According to DFT (r2SCAN), Cd₂AsCl [P6̄m2, hexagonal] has a density of states within about 0.2 eV of the Fermi level of 0.215 states/eV per atom and a mean Fermi velocity of 3.512 10⁵ m/s.

According to DFT (r2SCAN), InGaO₃ [P6₃/mmc, hexagonal] (-1.6% (0001) biaxial strain) has an electron effective mass of 0.23 electron masses.